Calculated properties

## beta-tin (space group I4₁/amd), under 6 GPa pressure
PW91 results
ρλ perpendicular to the c-axis: 7.735 10⁻¹⁶ Ω m²
bulk resistivity × MFP, c direction: 9.066 10⁻¹⁶ Ω m²

## RuCu (space group P-6m2)
WC results
ρλ perpendicular to the c-axis: 4.151 10⁻¹⁶ Ω m²
bulk resistivity × MFP, c direction: 5.869 10⁻¹⁶ Ω m²

## Ru₃Pt (space group P6̄m2), keeping the Ru₃Cu lattice
PBEsol results
ρλ perpendicular to the c-axis: 5.038 10⁻¹⁶ Ω m²
bulk resistivity × MFP, c direction: 10.31 10⁻¹⁶ Ω m²

## Ag (silver) (space group Fm3̄m), (001) biaxial strain, ε = -1%
PBEsol results
ρλ perpendicular to the c-axis: 8.377 10⁻¹⁶ Ω m²
bulk resistivity × MFP, c direction: 8.316 10⁻¹⁶ Ω m²
E_strain: 0.797 meV per atom
direction-averaged in-plane stress σip (positive for tension): -0.839 GPa

## NbVN2 (space group P-6m2)
r2SCAN results
ρλ perpendicular to the c-axis: 23.49 10⁻¹⁶ Ω m²
bulk resistivity × MFP, c direction: 19.13 10⁻¹⁶ Ω m²

## rock-salt HfN (space group Fm-3m), +1% uniaxial strain along [001]
optB86b-vdW results
ρλ perpendicular to the c-axis: 6.492 10⁻¹⁶ Ω m²
bulk resistivity × MFP, c direction: 6.728 10⁻¹⁶ Ω m²
E_strain: 1.925 meV per atom
σ (uniaxial, tension positive): 5.514 GPa

## Hf2Pd (space group I4/mmm)
PBEsol results
ρλ perpendicular to the c-axis: 12.09 10⁻¹⁶ Ω m²
bulk resistivity × MFP, c direction: 12.35 10⁻¹⁶ Ω m²

## HfMoN (space group P3m1), keeping the HfMoC lattice
r2SCAN results
ρλ perpendicular to the c-axis: 14.07 10⁻¹⁶ Ω m²
bulk resistivity × MFP, c direction: 13.40 10⁻¹⁶ Ω m²

## L12 YIn₃, (001) biaxial strain, ε = +1%
r2SCAN results
ρλ perpendicular to the c-axis: 12.13 10⁻¹⁶ Ω m²
bulk resistivity × MFP, c direction: 10.37 10⁻¹⁶ Ω m²
E_strain: 1.971 meV per atom
direction-averaged in-plane stress σip (positive for tension): 1.226 GPa

## MoSi2-type Ti₂Pd, (001) biaxial strain, ε = -1.5%
PBEsol results
ρλ perpendicular to the c-axis: 10.47 10⁻¹⁶ Ω m²
bulk resistivity × MFP, c direction: 11.99 10⁻¹⁶ Ω m²
E_strain: 3.987 meV per atom
direction-averaged in-plane stress σip (positive for tension): -2.395 GPa

## AuPd₂AgSn₂ (space group P3̄m1)
PBEsol results
ρλ perpendicular to the c-axis: 12.21 10⁻¹⁶ Ω m²
bulk resistivity × MFP, c direction: 21.10 10⁻¹⁶ Ω m²
isotropic Poisson ratio (VRH): 0.410
isotropic aggregate VP: 3.738 km s⁻¹
polycrystalline transverse sound velocity: 1.457 km s⁻¹
Debye temperature (elastic): 189.1 K

## fcc Ir (space group Fm-3m), +3% biaxial strain in the (001) plane, other dimensions held
optB88-vdW results
ρλ perpendicular to the c-axis: 3.748 10⁻¹⁶ Ω m²
bulk resistivity × MFP, c direction: 4.009 10⁻¹⁶ Ω m²
E_strain: 57.33 meV per atom
direction-averaged in-plane stress σip (positive for tension): 19.28 GPa

## Hf2CB (space group R-3m), on the lattice of Hf2CN
r2SCAN results
ρλ perpendicular to the c-axis: 8.118 10⁻¹⁶ Ω m²
bulk resistivity × MFP, c direction: 10.47 10⁻¹⁶ Ω m²

## ScC2 (space group P6/mmm), on the lattice of ScB2
r2SCAN results
ρλ perpendicular to the c-axis: 5.088 10⁻¹⁶ Ω m²
bulk resistivity × MFP, c direction: 9.989 10⁻¹⁶ Ω m²

## Mo (space group Im-3m), +2% uniaxial strain along [111]
r2SCAN results
ρλ perpendicular to the c-axis: 6.318 10⁻¹⁶ Ω m²
bulk resistivity × MFP, c direction: 6.268 10⁻¹⁶ Ω m²
E_strain: 5.484 meV per atom
σ (uniaxial, tension positive): 5.127 GPa

## fcc platinum, +3% biaxial strain parallel to (001), zero out-of-plane strain
r2SCAN results
ρλ perpendicular to the c-axis: 3.850 10⁻¹⁶ Ω m²
bulk resistivity × MFP, c direction: 3.761 10⁻¹⁶ Ω m²
E_strain: 43.94 meV per atom
direction-averaged in-plane stress σip (positive for tension): 14.13 GPa

## hcp Y (space group P63/mmc)
PBEsol results
ρλ perpendicular to the c-axis: 14.12 10⁻¹⁶ Ω m²
bulk resistivity × MFP, c direction: 6.292 10⁻¹⁶ Ω m²

## AgCd (space group Pm-3m), +2.4% uniaxial strain along [111], other dimensions held
r2SCAN results
ρλ perpendicular to the c-axis: 9.193 10⁻¹⁶ Ω m²
bulk resistivity × MFP, c direction: 8.969 10⁻¹⁶ Ω m²
E_strain: 4.085 meV per atom
σ (uniaxial, tension positive): 2.556 GPa

## L12 scandium trialuminide (space group Pm3̄m), (111) biaxial strain, ε = +1.6%
PBEsol results
ρλ perpendicular to the c-axis: 12.67 10⁻¹⁶ Ω m²
bulk resistivity × MFP, c direction: 13.03 10⁻¹⁶ Ω m²
E_strain: 5.329 meV per atom
direction-averaged in-plane stress σip (positive for tension): 3.094 GPa

## delta-titanium nitride, [111] axis strained uniaxially by +1.6%
PBEsol results
ρλ perpendicular to the c-axis: 5.884 10⁻¹⁶ Ω m²
bulk resistivity × MFP, c direction: 6.256 10⁻¹⁶ Ω m²
E_strain: 3.045 meV per atom
σ (uniaxial, tension positive): 6.651 GPa

## AlB2-type yttrium diboride, (0001) biaxial strain, ε = -1.2%
PBEsol results
ρλ perpendicular to the c-axis: 9.590 10⁻¹⁶ Ω m²
bulk resistivity × MFP, c direction: 13.85 10⁻¹⁶ Ω m²
E_strain: 4.411 meV per atom
direction-averaged in-plane stress σip (positive for tension): -4.859 GPa

## B2 MgAu (space group Pm-3m), -1.6% uniaxial strain along [001]
vdW-DF-cx results
ρλ perpendicular to the c-axis: 8.738 10⁻¹⁶ Ω m²
bulk resistivity × MFP, c direction: 8.769 10⁻¹⁶ Ω m²
E_strain: -0.657 meV per atom
σ (uniaxial, tension positive): 0.002 GPa

## body-centered cubic lithium metal, (111) biaxial strain, ε = -1.5%
r2SCAN results
ρλ perpendicular to the c-axis: 9.485 10⁻¹⁶ Ω m²
bulk resistivity × MFP, c direction: 9.606 10⁻¹⁶ Ω m²
E_strain: 0.669 meV per atom
direction-averaged in-plane stress σip (positive for tension): -0.421 GPa

## rock salt scandium monosulfide, [001] axis strained uniaxially by +0.8%
optB86b-vdW results
ρλ perpendicular to the c-axis: 8.419 10⁻¹⁶ Ω m²
bulk resistivity × MFP, c direction: 8.519 10⁻¹⁶ Ω m²

## delta-titanium hydride (space group Fm3̄m), +2% biaxial strain parallel to (001), zero out-of-plane strain
PBE results
ρλ perpendicular to the c-axis: 11.65 10⁻¹⁶ Ω m²
bulk resistivity × MFP, c direction: 13.34 10⁻¹⁶ Ω m²
E_strain: 4.382 meV per atom
direction-averaged in-plane stress σip (positive for tension): 5.067 GPa

## body-centered tetragonal indium
PBE+D3 results
ρλ perpendicular to the c-axis: 7.002 10⁻¹⁶ Ω m²
bulk resistivity × MFP, c direction: 7.765 10⁻¹⁶ Ω m²

## cubic tantalum carbide, (001) biaxial strain, ε = +1.6%
r2SCAN results
ρλ perpendicular to the c-axis: 7.162 10⁻¹⁶ Ω m²
bulk resistivity × MFP, c direction: 7.013 10⁻¹⁶ Ω m²
E_strain: 13.40 meV per atom
direction-averaged in-plane stress σip (positive for tension): 11.85 GPa

## TaCuNiAl (space group P4mm)
PBEsol results
ρλ perpendicular to the c-axis: 6.019 10⁻¹⁶ Ω m²
bulk resistivity × MFP, c direction: 12.04 10⁻¹⁶ Ω m²
isotropic Poisson ratio (VRH): 0.335

## PdCuSnSb (space group P3m1), keeping the PdAuSnSb lattice
r2SCAN results
ρλ perpendicular to the c-axis: 9.966 10⁻¹⁶ Ω m²
bulk resistivity × MFP, c direction: 15.01 10⁻¹⁶ Ω m²

## B2 MgLa (space group Pm3̄m), [001] axis strained uniaxially by +2%
PBEsol results
ρλ perpendicular to the c-axis: 14.37 10⁻¹⁶ Ω m²
bulk resistivity × MFP, c direction: 14.18 10⁻¹⁶ Ω m²
E_strain: 0.854 meV per atom
σ (uniaxial, tension positive): 0.455 GPa

## HfTi₂C₃ (space group I4/mmm)
PBEsol results
ρλ perpendicular to the c-axis: 34.76 10⁻¹⁶ Ω m²
bulk resistivity × MFP, c direction: 29.46 10⁻¹⁶ Ω m²
isotropic Poisson ratio (VRH): 0.209
isotropic aggregate VP: 7.910 km s⁻¹
polycrystalline transverse sound velocity: 4.799 km s⁻¹
Debye temperature (elastic): 715.4 K

## Hf₂TaC₂N (space group P3̄m1)
PBEsol results
ρλ perpendicular to the c-axis: 10.11 10⁻¹⁶ Ω m²
bulk resistivity × MFP, c direction: 16.66 10⁻¹⁶ Ω m²
isotropic Poisson ratio (VRH): 0.215
isotropic aggregate VP: 6.351 km s⁻¹
polycrystalline transverse sound velocity: 3.827 km s⁻¹
Debye temperature (elastic): 557.9 K